Relaxed structures from a DFT study of these cases:
- an O vacancy with added Cl near the interface of HfO2/SiO2 on Si(001)
- an O vacancy near the interface of HfO2/SiO2 on Si(001)

They can include metastable forms and reference structures, such as a clean host or a free molecule. Learned potentials proposed many of the starting structures, and made any amorphous part.

A periodic cell (ClH4Hf33O129Si122, net moment 1 μB), relaxed in r2SCAN:
289
Lattice="10.8885 0 0 0 10.8885 0 1.0762 -0.3654 37.9438" pbc="T T T"
O 2.803 2.793 0.122
O 8.258 8.179 0.159
Si 9.422 9.314 0.222
Si 3.997 3.902 0.258
Si 1.552 1.782 0.398
Si 1.958 7.091 0.354
Si 4.04 9.442 0.369
Si 7.474 1.847 0.544
Si 7.158 7.02 0.455
Si 9.135 3.635 0.567
Si 0.19 8.195 1.509
Si 2.779 0.105 1.583
Si 5.631 2.831 1.621
Si 8.448 0.073 1.681
Si 2.993 5.518 1.693
Si 5.576 8.251 1.684
Si 0.052 2.825 1.816
Si 8.261 5.442 1.762
Si 4.214 1.44 2.94
Si 1.504 4.225 3.03
Si 9.723 6.859 2.965
Si 1.469 9.593 2.962
Si 6.969 9.636 2.99
Si 6.871 4.17 3.123
Si 4.291 6.876 3.093
Si 9.73 1.363 3.161
Si 5.568 0.088 4.338
Si 2.865 2.804 4.333
Si 8.328 8.236 4.319
Si 2.851 8.257 4.347
Si 8.29 2.774 4.404
Si 0.153 5.556 4.4
Si 0.197 0.016 4.458
Si 5.589 5.539 4.497
Si 6.908 1.434 5.734
Si 9.667 4.168 5.738
Si 1.496 6.921 5.739
Si 4.214 9.62 5.723
Si 9.648 9.575 5.74
Si 1.538 1.451 5.752
Si 4.181 4.156 5.752
Si 6.988 6.92 5.772
Si 2.878 0.097 7.12
Si 8.284 0.076 7.068
Si 5.562 2.804 7.085
Si 11.033 2.81 7.099
Si 2.834 5.543 7.085
Si 8.327 5.533 7.123
Si 10.999 8.236 7.101
Si 5.581 8.273 7.105
Si 9.626 1.452 8.429
Si 6.916 4.169 8.436
Si 4.197 6.888 8.445
Si 1.454 9.618 8.427
Si 4.234 1.471 8.48
Si 1.49 4.204 8.463
Si 9.675 6.89 8.505
Si 6.945 9.639 8.467
Si 5.611 0.13 9.831
Si 10.96 0.072 9.779
Si 8.269 2.819 9.801
Si 2.881 2.874 9.809
Si 5.557 5.519 9.799
Si 2.8 8.251 9.773
Si 8.282 8.259 9.832
Si 11.036 5.538 9.868
Si 1.458 1.48 11.025
Si 4.191 9.62 11.058
Si 6.936 1.504 11.242
Si 9.612 4.184 11.163
Si 1.493 6.923 11.239
Si 6.897 6.878 11.152
Si 9.609 9.632 11.215
Si 4.235 4.211 11.25
Si 2.852 0.156 12.318
Si 10.987 2.762 12.416
Si 5.481 8.233 12.443
Si 8.261 5.561 12.541
Si 8.233 0.084 12.611
Si 2.914 5.623 12.623
Si 10.976 8.285 12.586
Si 5.607 2.876 12.661
Si 1.444 4.173 13.717
Si 1.57 9.708 13.715
Si 4.156 1.41 13.812
Si 6.698 9.628 13.817
Si 9.696 1.412 13.884
Si 9.556 6.949 13.953
Si 6.975 4.278 14.066
Si 4.251 7.025 14.07
Si 2.562 2.606 15.014
Si 0.478 0.301 15.141
Si 10.826 5.316 15.064
Si 4.947 10.511 15.13
Si 8.683 3.049 15.187
Si 3.165 8.856 15.186
Si 6.042 6.101 15.36
O 1.466 1.531 15.576
O 9.778 4.183 15.677
Si 8.045 7.563 15.735
H 0.708 5.95 16.157
O 3.201 3.27 16.355
Cl 8.059 9.595 16.372
H 5.346 0.07 16.492
O 8.257 2.195 16.517
O 2.354 8.695 16.639
O 11.147 10.392 16.555
O 5.396 5.648 16.813
O 8.689 7.013 17.154
Si 1.141 9.396 17.494
Si 2.83 3.239 17.93
O 6.739 3.679 17.906
Si 8.028 2.708 18.038
O 10.968 8.299 18.032
O 1.313 3.787 18.144
Si 5.524 4.715 18.124
O 10.536 5.771 18.324
Si 9.818 7.197 18.305
O 2.896 1.738 18.528
O 9.451 3.349 18.526
O 4.072 4.103 18.546
O 1.835 10.199 18.724
Si 10.79 4.263 18.803
O 7.526 1.514 18.992
O 6.023 5.597 19.381
Si 2.151 0.698 19.519
O 9.061 7.539 19.724
O 0.713 1.358 19.941
O 6.814 10.023 19.994
Si 7.661 0.514 20.252
O 9.271 0.252 20.389
O 10.961 4.386 20.393
O 3.022 0.477 20.86
Si 6.482 5.137 20.864
Si 10.515 1.008 21.068
O 7.936 4.475 21.081
Si 9.281 7.89 21.292
Hf 6.113 8.744 21.314
O 5.384 4.089 21.475
O 6.485 6.596 21.593
O 10.442 8.884 21.59
O 7.215 1.142 21.666
O 3.348 5.685 21.679
Hf 9.791 4.372 21.904
O 4.261 8.158 21.895
O 10.081 2.322 21.987
O 1.654 7.641 22.131
O 7.948 8.5 22.104
O 2.934 3.069 22.159
Si 3.973 4.289 22.211
O 9.428 6.501 22.174
O 11.174 0.215 22.324
Si 3.112 7.12 22.373
O 5.509 10.199 22.576
Hf 3.207 0.974 22.775
Hf 0.787 9.166 23.116
O 11.363 4.762 23.197
O 2.679 9.887 23.284
Hf 7.651 6.577 23.402
Hf 6.663 0.79 23.542
O 4.973 1.877 23.568
O 1.667 1.76 23.75
O 3.91 4.515 23.872
O 6.538 4.938 23.851
Hf 10.511 1.466 23.979
O 8.927 4.795 24.013
O 8.481 1.914 24.056
O 3.425 7.136 24.05
O 5.954 7.552 24.099
Hf 4.522 9.13 24.131
Hf 1.912 3.769 24.205
O 11.55 7.764 24.652
O 10.701 10.519 24.732
Hf 10.498 5.983 24.763
O 8.809 7.413 24.831
O 6.278 10.099 24.904
Hf 5.098 5.855 25.008
O 3.768 0.287 25.061
Hf 7.564 3.54 25.051
O 11.063 3.002 25.275
O 1.442 5.421 25.505
O 6.63 1.616 25.559
Hf 4.593 2.141 25.709
O 2.774 2.955 25.93
O 5.642 3.95 25.962
Hf 2.222 7.266 26.023
O 3.77 8.725 26.028
O 6.761 6.215 26.342
O 3.822 5.975 26.528
O 8.647 9.726 26.538
O 9.852 5.947 26.638
Hf 8.349 7.543 26.813
Hf 10.569 10.365 26.796
Hf 6.869 10.603 26.771
O 1.496 0.722 26.851
O 8.048 3.711 26.939
O 1.331 9.067 26.871
Hf 3.067 10.428 26.898
O 9.962 1.397 27.041
Hf 0.986 2.662 27.178
O 4.729 0.856 27.358
O 6.529 8.778 27.566
Hf 6.558 4.874 27.919
O 10.023 7.91 28.029
O 2.003 6.864 28.082
O 7.302 1.088 28.21
O 10.435 3.86 28.219
O 2.278 3.75 28.336
Hf 8.922 2.441 28.392
O 4.941 3.649 28.491
Hf 3.432 5.423 28.513
O 8.074 6.132 28.569
Hf 10.006 5.804 28.763
O 5.271 6.356 28.868
O 2.817 9.682 28.864
O 10.665 10.292 28.879
Hf 0.886 8.469 28.98
Hf 5.627 1.841 29.213
O 0.957 1.82 29.35
O 7.337 3.421 29.414
Hf 5.785 8.303 29.394
O 5.434 10.462 29.675
O 3.753 1.478 29.904
O 11.115 6.899 30.119
Hf 2.377 2.935 30.214
O 9.316 1.843 30.291
O 2.924 5.084 30.393
O 7.407 8.192 30.361
Hf 3.624 10.337 30.525
Hf 10.928 0.449 30.593
O 9.563 4.639 30.733
O 4.421 8.446 30.895
O 0.964 9.329 30.888
O 5.872 2.472 31.244
Hf 7.953 3.214 31.401
O 1.967 0.834 31.607
O 1.069 3.657 31.663
Si 7.732 8.372 31.933
Si 10.595 4.481 31.956
O 3.515 3.35 32.075
O 7.08 4.899 32.058
Hf 11.185 7.839 32.134
O 9.191 7.802 32.189
O 9.901 0.053 32.284
O 2.409 7.187 32.261
O 7.484 9.915 32.327
Si 4.848 2.573 32.513
Hf 2.532 5.159 32.466
O 7.827 1.673 32.626
O 11.252 5.788 32.626
O 6.513 7.557 32.737
O 3.227 9.816 32.707
Si 8.428 0.214 32.928
O 4.277 1.093 32.898
O 4.729 5.917 32.938
Si 2.763 0.453 32.999
Hf 4.07 7.93 32.956
O 9.752 3.581 33.053
Si 6.38 5.907 33.074
O 5.449 3.308 33.839
O 11.199 8.717 33.91
O 1.924 0.766 34.308
O 2.436 5.19 34.429
O 7.186 5.811 34.488
O 8.263 0.056 34.554
Si 9.969 3.436 34.715
O 3.418 7.606 34.812
O 11.495 2.879 35.045
O 8.768 2.514 35.241
O 9.25 7.466 35.214
O 3.475 2.536 35.31
O 9.633 4.913 35.266
Si 10.744 8.145 35.34
Si 1.942 1.956 35.422
Si 5.101 2.799 35.364
Si 2.431 6.454 35.435
Si 7.795 1.243 35.546
O 6.182 1.568 35.515
Si 8.479 6.059 35.45
O 11.813 6.991 35.718
O 5.416 3.822 36.596
O 10.78 9.243 36.569
O 1.83 1.285 36.891
O 2.841 5.898 36.908
O 7.844 6.013 36.945
O 8.131 0.8 37.053
H 5.752 9.651 37.096
H 10.701 3.689 37.182
O 4.023 7.947 37.847

A periodic cell (ClH4Hf33O129Si122, charge +1), relaxed in r2SCAN:
289
Lattice="10.8885 0 0 0 10.8885 0 1.0762 -0.3654 37.9438" pbc="T T T"
O 2.851 2.748 0.149
O 8.312 8.131 0.196
Si 9.463 9.278 0.233
Si 4.037 3.866 0.26
Si 2.005 7.056 0.348
Si 1.59 1.746 0.397
Si 4.101 9.403 0.392
Si 7.515 1.809 0.539
Si 7.199 6.98 0.467
Si 9.185 3.593 0.577
Si 0.242 8.158 1.52
Si 2.825 0.066 1.596
Si 5.678 2.792 1.632
Si 8.488 0.034 1.693
Si 3.033 5.478 1.702
Si 5.631 8.209 1.718
Si 0.099 2.781 1.835
Si 8.309 5.396 1.775
Si 4.27 1.393 2.953
Si 1.56 4.175 3.048
Si 9.781 6.809 2.974
Si 1.526 9.544 2.977
Si 7.031 9.588 3.021
Si 6.926 4.119 3.138
Si 4.341 6.824 3.109
Si 9.781 1.313 3.174
Si 8.397 8.18 4.348
Si 5.626 0.043 4.366
Si 8.347 2.723 4.425
Si 2.926 2.754 4.357
Si 0.21 5.506 4.422
Si 2.908 8.206 4.373
Si 0.254 -0.034 4.474
Si 5.645 5.486 4.514
Si 4.278 9.566 5.75
Si 1.602 1.39 5.771
Si 6.975 1.383 5.764
Si 4.25 4.1 5.778
Si 9.728 4.111 5.76
Si 1.562 6.859 5.767
Si 7.051 6.854 5.793
Si 9.727 9.515 5.769
Si 8.354 0.009 7.095
Si 0.211 2.748 7.121
Si 5.633 2.755 7.123
Si 2.907 5.482 7.12
Si 5.648 8.209 7.13
Si 11.083 8.181 7.143
Si 2.945 0.043 7.154
Si 8.387 5.465 7.157
Si 4.309 1.415 8.515
Si 9.704 1.378 8.453
Si 1.562 4.127 8.486
Si 6.986 4.104 8.495
Si 4.275 6.826 8.482
Si 9.74 6.832 8.522
Si 1.557 9.548 8.483
Si 7.011 9.575 8.492
Si 11.046 -0.001 9.822
Si 8.333 2.71 9.842
Si 5.68 0.058 9.864
Si 2.96 2.81 9.859
Si 5.63 5.475 9.861
Si 11.11 5.474 9.868
Si 2.92 8.195 9.852
Si 8.346 8.191 9.862
Si 1.546 1.393 11.077
Si 9.69 4.105 11.137
Si 1.575 6.844 11.247
Si 6.963 6.849 11.221
Si 4.333 9.549 11.168
Si 9.665 9.578 11.242
Si 7.006 1.381 11.301
Si 4.303 4.165 11.304
Si 2.963 0.064 12.435
Si 11.07 2.715 12.409
Si 8.34 5.459 12.511
Si 5.652 8.238 12.631
Si 11.017 8.155 12.593
Si 8.3 -0.041 12.718
Si 5.664 2.774 12.674
Si 2.97 5.585 12.686
Si 1.506 4.096 13.731
Si 1.449 9.717 13.657
Si 4.254 1.351 13.931
Si 9.764 1.387 13.853
Si 7.034 4.187 14.004
Si 9.611 6.812 13.954
Si 4.285 7.038 14.135
Si 6.968 9.468 14.195
Si 2.603 2.557 15.064
Si 10.905 5.235 15.087
Si 0.478 0.281 15.193
Si 8.731 3.003 15.2
Si 6.098 5.973 15.308
Si 5.192 10.586 15.322
Si 7.955 7.628 15.472
O 1.548 1.427 15.618
O 9.848 4.104 15.693
Si 3.758 8.73 15.909
H 0.804 5.894 16.15
O 3.087 3.359 16.381
O 8.204 2.18 16.496
O 2.22 8.868 16.473
H 5.637 0.294 16.61
O 10.978 10.402 16.573
O 5.427 5.479 16.709
O 8.602 7.827 16.99
Si 1.078 9.477 17.498
Cl 4.817 8.241 17.651
Si 2.653 3.419 17.946
O 6.537 3.515 17.91
Si 7.916 2.678 18.021
O 10.049 5.877 18.013
O 1.128 4.012 18.07
Si 5.436 4.676 18.108
O 11.023 8.309 18.079
Si 9.654 7.436 18.188
O 9.294 3.418 18.489
O 3.912 4.278 18.539
O 2.729 1.932 18.56
O 1.834 10.323 18.641
Si 10.548 4.468 18.672
O 7.499 1.447 18.944
O 6.044 5.568 19.303
Si 2.064 0.806 19.511
O 8.958 7.697 19.647
O 0.59 1.377 19.898
O 6.727 10.039 19.978
O 10.762 4.712 20.237
Si 7.582 0.514 20.254
O 9.185 0.257 20.424
O 2.939 0.556 20.834
Si 6.427 5.165 20.83
Si 10.425 1.052 21.061
O 7.864 4.494 21.09
Si 9.197 7.975 21.239
Hf 6.017 8.775 21.299
O 5.3 4.138 21.419
O 6.412 6.638 21.527
O 7.117 1.191 21.634
O 10.379 8.936 21.559
O 3.268 5.734 21.653
O 10.048 2.413 21.926
Hf 9.743 4.458 21.855
O 4.169 8.205 21.871
O 2.869 3.118 22.138
O 9.334 6.567 22.088
O 1.569 7.681 22.126
O 7.868 8.561 22.074
Si 3.904 4.341 22.181
O 11.09 0.273 22.317
Si 3.03 7.163 22.359
O 5.416 10.254 22.556
Hf 3.154 1.017 22.766
Hf 0.711 9.214 23.104
O 11.319 4.816 23.151
O 2.602 9.938 23.262
Hf 7.596 6.629 23.357
Hf 6.596 0.83 23.522
O 4.912 1.929 23.557
O 1.613 1.804 23.73
O 3.857 4.571 23.839
O 6.488 4.989 23.814
Hf 10.455 1.522 23.965
O 8.427 1.959 24.008
O 8.88 4.851 23.956
O 3.359 7.184 24.033
O 5.891 7.599 24.048
Hf 4.453 9.177 24.113
Hf 1.862 3.816 24.178
O 11.486 7.81 24.643
Hf 10.447 6.021 24.744
O 10.652 10.577 24.718
O 8.754 7.446 24.796
O 6.228 10.134 24.879
O 3.721 0.321 25.039
Hf 7.516 3.586 25.011
Hf 5.05 5.9 24.98
O 11.013 3.059 25.253
O 6.587 1.656 25.529
O 1.394 5.463 25.475
Hf 4.549 2.18 25.699
O 2.729 2.998 25.9
O 5.597 3.991 25.923
Hf 2.172 7.304 26.004
O 3.725 8.761 26.014
O 6.715 6.253 26.314
O 3.775 6.011 26.503
O 8.611 9.758 26.514
O 9.804 5.98 26.614
Hf 6.828 10.63 26.746
O 1.461 0.763 26.837
Hf 8.307 7.576 26.788
Hf 10.531 10.406 26.78
O 8.004 3.742 26.902
O 1.289 9.105 26.857
Hf 3.027 10.462 26.889
O 9.93 1.439 27.018
Hf 0.949 2.702 27.157
O 4.694 0.882 27.337
O 6.503 8.803 27.548
Hf 6.519 4.904 27.888
O 9.981 7.935 28.017
O 1.958 6.894 28.064
O 7.268 1.12 28.179
O 10.395 3.897 28.2
O 2.247 3.781 28.317
Hf 8.883 2.476 28.368
O 4.911 3.664 28.455
Hf 3.391 5.46 28.49
O 8.031 6.16 28.547
Hf 9.964 5.839 28.749
O 5.234 6.381 28.842
O 2.78 9.709 28.852
O 10.629 10.323 28.863
Hf 0.845 8.5 28.966
Hf 5.6 1.868 29.193
O 0.931 1.854 29.339
O 7.306 3.455 29.395
Hf 5.77 8.322 29.38
O 5.409 10.476 29.648
O 3.732 1.498 29.892
O 11.078 6.927 30.108
Hf 2.36 2.96 30.196
O 9.282 1.866 30.266
O 2.908 5.106 30.377
O 7.387 8.203 30.359
Hf 3.604 10.353 30.508
Hf 10.903 0.479 30.575
O 9.542 4.655 30.735
O 4.408 8.464 30.883
O 0.935 9.354 30.874
O 5.858 2.487 31.231
Hf 7.932 3.233 31.382
O 1.948 0.853 31.599
O 1.06 3.681 31.651
Si 7.716 8.398 31.928
Si 10.582 4.498 31.953
O 3.509 3.374 32.063
O 7.075 4.916 32.068
Hf 11.169 7.86 32.122
O 9.176 7.836 32.194
O 9.887 0.08 32.27
O 2.398 7.206 32.252
O 7.465 9.944 32.31
Hf 2.52 5.178 32.45
Si 4.836 2.589 32.502
O 7.817 1.702 32.628
O 11.239 5.809 32.617
O 6.505 7.581 32.744
O 3.212 9.832 32.693
Si 8.415 0.238 32.913
O 4.262 1.112 32.889
O 4.726 5.936 32.938
Hf 4.06 7.948 32.944
Si 2.749 0.469 32.985
O 9.763 3.589 33.061
Si 6.376 5.929 33.078
O 5.444 3.309 33.837
O 11.202 8.713 33.918
O 1.926 0.774 34.309
O 2.434 5.194 34.418
O 8.267 0.062 34.541
O 7.185 5.829 34.496
Si 9.981 3.438 34.716
O 3.418 7.616 34.81
O 11.505 2.882 35.068
O 9.258 7.464 35.239
O 3.486 2.536 35.333
O 8.788 2.512 35.258
O 9.638 4.911 35.279
Si 10.756 8.135 35.344
Si 1.953 1.956 35.426
Si 5.112 2.793 35.359
Si 2.441 6.454 35.425
Si 7.811 1.241 35.543
O 6.198 1.568 35.522
Si 8.484 6.057 35.454
O 11.825 6.986 35.737
O 5.436 3.805 36.606
O 10.799 9.227 36.587
O 1.856 1.273 36.9
O 2.871 5.888 36.898
O 7.861 5.998 36.961
O 8.152 0.781 37.051
H 5.826 9.613 37.129
H 10.761 3.661 37.202
O 4.093 7.903 37.873

A periodic cell (ClH4Hf33O129Si122, charge -1), relaxed in r2SCAN:
289
Lattice="10.8885 0 0 0 10.8885 0 1.0762 -0.3654 37.9438" pbc="T T T"
O 2.866 2.738 0.14
O 8.325 8.12 0.183
Si 9.474 9.271 0.231
Si 4.049 3.861 0.263
Si 2.016 7.052 0.35
Si 1.605 1.739 0.404
Si 4.114 9.396 0.394
Si 7.524 1.8 0.544
Si 7.209 6.975 0.469
Si 9.195 3.583 0.581
Si 0.254 8.153 1.516
Si 2.84 0.058 1.595
Si 5.69 2.787 1.632
Si 8.502 0.025 1.691
Si 3.045 5.472 1.698
Si 5.645 8.203 1.718
Si 0.113 2.773 1.836
Si 8.32 5.39 1.771
Si 4.285 1.386 2.955
Si 1.574 4.168 3.048
Si 9.795 6.801 2.973
Si 1.541 9.537 2.977
Si 7.046 9.581 3.022
Si 6.941 4.112 3.138
Si 4.356 6.814 3.107
Si 9.796 1.303 3.174
Si 8.413 8.173 4.347
Si 5.642 0.034 4.363
Si 2.94 2.747 4.355
Si 8.362 2.714 4.421
Si 0.226 5.499 4.418
Si 2.924 8.198 4.366
Si 0.27 -0.042 4.472
Si 5.661 5.479 4.513
Si 4.295 9.553 5.747
Si 1.618 1.383 5.772
Si 6.992 1.372 5.761
Si 4.263 4.093 5.776
Si 9.747 4.101 5.758
Si 7.069 6.847 5.793
Si 1.578 6.856 5.762
Si 9.744 9.507 5.769
Si 2.962 0.029 7.146
Si 8.373 0.003 7.092
Si 0.226 2.739 7.12
Si 5.647 2.743 7.113
Si 2.922 5.482 7.111
Si 0.213 8.172 7.139
Si 5.669 8.204 7.128
Si 8.408 5.458 7.151
Si 4.328 1.398 8.504
Si 9.724 1.366 8.458
Si 1.58 4.129 8.477
Si 7.006 4.09 8.481
Si 4.296 6.819 8.48
Si 9.76 6.822 8.523
Si 1.572 9.539 8.481
Si 7.039 9.563 8.493
Si 11.061 -0.012 9.819
Si 8.35 2.705 9.834
Si 2.976 2.802 9.826
Si 5.655 5.455 9.845
Si 2.943 8.189 9.844
Si 5.707 0.053 9.856
Si 11.126 5.466 9.871
Si 8.375 8.184 9.864
Si 1.578 1.393 11.049
Si 9.699 4.095 11.145
Si 1.597 6.838 11.243
Si 6.991 6.823 11.209
Si 4.352 9.557 11.159
Si 7.03 1.378 11.303
Si 4.336 4.123 11.277
Si 9.706 9.543 11.26
Si 2.979 0.099 12.382
Si 11.076 2.683 12.387
Si 8.356 5.448 12.533
Si 3.009 5.542 12.628
Si 5.662 8.204 12.591
Si 11.09 8.183 12.599
Si 8.318 -0.053 12.701
Si 5.7 2.771 12.691
Si 1.534 4.069 13.68
Si 1.678 9.623 13.728
Si 4.288 1.323 13.92
Si 9.795 1.347 13.859
Si 9.671 6.812 13.932
Si 7.06 4.18 14.067
Si 4.319 6.951 14.083
Si 6.967 9.441 14.156
Si 2.625 2.541 15.033
Si 0.551 0.23 15.108
Si 10.941 5.207 15.052
Si 8.774 2.956 15.18
Si 3.256 8.793 15.242
Si 6.12 6.015 15.317
Si 5.087 10.415 15.252
Si 8.005 7.639 15.431
O 1.565 1.423 15.586
O 9.891 4.073 15.661
H 0.857 5.849 16.114
O 3.081 3.381 16.342
O 8.307 2.11 16.5
O 11.109 10.304 16.486
H 5.394 -0.022 16.637
O 2.382 8.697 16.655
O 5.447 5.719 16.784
O 8.646 7.868 16.952
Si 1.174 9.429 17.491
O 6.541 3.559 17.584
Si 7.907 2.745 17.947
Si 2.677 3.45 17.913
Si 5.48 4.702 18.04
O 10.091 5.919 17.966
O 1.149 4.038 18.075
O 11.051 8.339 18.121
Si 9.682 7.473 18.163
O 9.267 3.507 18.442
O 2.766 1.969 18.543
O 3.956 4.301 18.48
Si 10.556 4.51 18.638
O 1.84 10.368 18.624
O 7.418 1.674 19.023
Cl 4.775 8.159 19.02
O 6.205 5.355 19.308
Si 2.088 0.841 19.482
O 8.962 7.703 19.615
O 0.633 1.452 19.893
O 6.763 10.222 20.051
O 10.728 4.745 20.213
Si 7.588 0.683 20.29
O 9.197 0.421 20.378
O 2.945 0.586 20.818
Si 6.401 5.102 20.879
Si 10.461 1.132 21.047
Hf 5.856 8.775 21.047
Si 9.119 8.001 21.21
O 7.839 4.484 21.255
O 5.25 4.086 21.437
O 6.29 6.588 21.529
O 10.272 8.983 21.603
O 7.16 1.337 21.694
O 3.273 5.765 21.687
Hf 9.754 4.51 21.862
O 7.725 8.51 21.948
O 10.098 2.47 21.954
O 9.312 6.603 22.08
O 1.564 7.724 22.117
O 4.179 8.25 22.103
O 2.811 3.145 22.157
Si 3.871 4.347 22.203
O 11.091 0.304 22.292
Si 3.005 7.174 22.419
O 5.234 10.412 22.517
Hf 3.182 0.988 22.748
Hf 0.669 9.238 23.097
O 11.325 4.866 23.164
Hf 7.53 6.644 23.296
O 2.542 9.975 23.312
Hf 6.529 0.852 23.492
O 4.879 2.006 23.584
O 1.627 1.793 23.761
O 6.469 4.989 23.84
Hf 10.455 1.534 23.948
O 3.834 4.568 23.865
O 8.437 1.973 24.046
O 8.873 4.858 23.962
O 3.298 7.146 24.091
O 5.871 7.57 24.126
Hf 4.475 9.18 24.074
Hf 1.843 3.806 24.178
O 11.455 7.825 24.641
Hf 10.418 6.041 24.738
O 10.626 10.582 24.708
O 8.7 7.441 24.781
O 6.273 10.109 24.811
Hf 7.524 3.591 25.001
Hf 5.032 5.895 25.006
O 3.759 0.329 25.06
O 10.999 3.066 25.253
O 6.561 1.644 25.523
O 1.35 5.47 25.508
Hf 4.531 2.205 25.698
O 2.708 3.017 25.924
O 5.596 3.994 25.961
Hf 2.152 7.309 25.993
O 3.704 8.769 26
O 6.686 6.259 26.364
O 3.751 6.007 26.529
O 8.603 9.754 26.514
O 9.754 5.987 26.613
Hf 6.825 -0.245 26.69
O 1.452 0.766 26.832
Hf 8.28 7.57 26.766
Hf 10.525 10.409 26.761
O 7.99 3.734 26.91
O 1.27 9.108 26.858
Hf 3.029 10.465 26.869
O 9.926 1.439 27.023
Hf 0.937 2.709 27.147
O 4.678 0.899 27.356
O 6.464 8.836 27.537
Hf 6.499 4.894 27.9
O 9.963 7.929 28.019
O 1.943 6.904 28.08
O 7.257 1.106 28.166
O 10.377 3.896 28.202
O 2.219 3.796 28.332
Hf 8.866 2.471 28.356
O 4.886 3.667 28.49
Hf 3.372 5.473 28.497
O 8.014 6.143 28.575
Hf 9.943 5.843 28.737
O 2.775 9.708 28.845
O 5.214 6.391 28.862
O 10.615 10.325 28.86
Hf 0.827 8.499 28.955
Hf 5.583 1.847 29.183
O 0.925 1.853 29.352
O 7.287 3.432 29.401
Hf 5.752 8.337 29.365
O 5.391 10.487 29.675
O 3.714 1.495 29.906
O 11.055 6.929 30.114
Hf 2.355 2.965 30.194
O 9.268 1.856 30.265
O 7.371 8.223 30.349
O 2.893 5.111 30.393
Hf 3.575 10.352 30.506
Hf 10.89 0.478 30.564
O 9.529 4.638 30.749
O 4.394 8.464 30.884
O 0.935 9.351 30.87
O 5.848 2.471 31.239
Hf 7.919 3.22 31.374
O 1.935 0.842 31.612
O 1.053 3.672 31.66
Si 7.705 8.401 31.917
Si 10.572 4.487 31.959
O 3.502 3.371 32.072
O 7.068 4.906 32.069
Hf 11.159 7.853 32.106
O 9.165 7.839 32.185
O 9.881 0.072 32.271
O 2.386 7.2 32.256
O 7.455 9.943 32.319
Hf 2.506 5.171 32.45
Si 4.828 2.582 32.506
O 7.816 1.699 32.638
O 11.228 5.803 32.619
O 6.501 7.576 32.734
O 3.205 9.825 32.706
Si 8.412 0.234 32.915
O 4.25 1.11 32.908
O 4.723 5.932 32.942
Hf 4.053 7.942 32.931
Si 2.739 0.461 32.993
O 9.767 3.579 33.077
Si 6.373 5.926 33.074
O 5.441 3.302 33.84
O 11.195 8.706 33.91
O 1.92 0.767 34.32
O 2.433 5.19 34.422
O 8.269 0.057 34.545
O 7.187 5.83 34.493
Si 9.983 3.432 34.727
O 3.418 7.615 34.808
O 11.507 2.877 35.081
O 9.258 7.46 35.235
O 3.487 2.531 35.337
O 8.79 2.506 35.27
O 9.635 4.906 35.289
Si 10.757 8.132 35.339
Si 1.955 1.949 35.437
Si 5.113 2.788 35.362
Si 2.444 6.453 35.425
Si 7.813 1.234 35.549
O 6.199 1.562 35.525
Si 8.482 6.055 35.456
O 11.826 6.982 35.733
O 5.443 3.802 36.605
O 10.803 9.223 36.581
O 1.864 1.263 36.908
O 2.874 5.889 36.896
O 7.857 5.999 36.96
O 8.154 0.771 37.055
H 5.837 9.604 37.128
H 10.768 3.647 37.203
O 4.107 7.895 37.867
